First-principles data

Within TASK, In substituting for Pt in B20 PtAl in P213 (1 in 16) is found to have a density of states within about 0.4 eV of the Fermi energy of 0.177 states/eV per atom.
Within DFT (LDA), Se_P in Al1 Ga3 P4 in I-42m (1 in every 16 substituted) (remark: doubtful: it includes the strain energy of another functional's geometry) is found to have a substitution energy of 0.67 eV.
Ga2 In3 P1 Sb4(100) surface in Imm2 (4.4 Å thick film) was studied in DFT-HSE06, where its calculated lowest direct bandgap equals 1.334 eV.
Within vdW-DF2, the (110) surface of La5Ag3 in P4/mmm (5.3 Å film) (remark: doubtful: it includes the strain energy of another functional's geometry) is found to have a surface energy γ of 0.80 J/m2.
Within DFT-r2SCAN, Cl1 H1 O1 Rb2(010) surface in P2₁/m (4.4 Å thick film) is found to have a CBM depth below vacuum of 0.93 eV.
Ir3 Ni7 in C2/m was studied in DFT-HSE06, where its density of states within about 0.4 eV of the Fermi energy equals 0.890 states/eV per atom.
Within DFT-r2SCAN, Sn_Mg in LiNbO3-type magnesium titanium trioxide (1 in every 8 substituted) is found to have a lattice parameter a of 5.148 Å, a cell length c of 13.71 Å, an average distance from the dopant site to its 6 nearest neighbors of 2.325 Å and a ΔV_atom/V_atom of 2.934 %.
Within DFT (LDA), the (11-20) surface of InAl3P3Sb in R3m (8.1 Å film) (remark: doubtful: it includes the strain energy of another functional's geometry) is found to have a surface energy γ of 0.77 J/m2.